First-principles data

compound & symmetry & case & experimental value & method & remark & surface energy [J/m²] \\
\hline
MgAgAs-type SnAuLu (110) surface & - & 9.4 Å slab & - & GGA-PBE & - & 1.17 \\
Al$_{3}$GaO$_{6}$ (11$\bar{2}$0) surface & R$\bar{3}$, rhombohedral & 4.8 Å slab & - & GGA-PBE & doubtful: it includes the strain energy of another functional's geometry & 1.15 \\
Ni$_{2}$CoSi$_{6}$ (11$\bar{2}$0) surface & P$\bar{3}$m1, trigonal & 5.7 Å slab & - & WC & doubtful: it includes the strain energy of another functional's geometry & 1.82 \\
Li4NH & I41/a & (110) surface, 3.4 Å film & - & r2SCAN meta-GGA & - & 0.79 \\
CaSrTe$_{2}$ (110) surface & P4/mmm, tetragonal & 19.4 Å slab & - & DFT-LDA & doubtful: it includes the strain energy of another functional's geometry & 0.39 \\
LaRu2Si2 & I4/mmm & (100) surface, 4.2 Å film & - & GGA-PBEsol & - & 2.17 \\
zinc blende HfC (110) surface & - & 5.3 Å slab & HfC (phase not stated): mean surface energy 2.13 J/m² (1723 K, multiphase equilibrium) & GGA-PBEsol & - & 2.17 \\
Zn$_{2}$Mg$_{3}$O$_{5}$ (100) surface & C2/m, monoclinic & 13.1 Å slab & - & PBE+D3(BJ) & doubtful: it includes the strain energy of another functional's geometry & 3.00 \\
Pd$_{2}$CaGe$_{2}$ (100) surface & I4/mmm, tetragonal & 6.5 Å slab & - & PET-OMat-S (machine-learned potential) & - & 0.86 \\
NiPtSi$_{2}$ (100) surface & Pmn2$_{1}$, orthorhombic & 7.0 Å slab & - & MACE-MPA-0 (machine-learned potential) & - & 1.59 \\
AgAu$_{5}$ (110) surface & C2/m, monoclinic & 5.4 Å slab & - & EAM (force field) & - & 1.16 \\
AuNi$_{2}$Ir (110) surface & Pmmm, orthorhombic & 4.3 Å slab & - & MACE-MPA-0 (machine-learned potential) & - & 1.50 \\